Simulation summary

With r²SCAN, we obtain for Sr2NbO4 in I4/mmm an E_f of -3.04 eV per atom.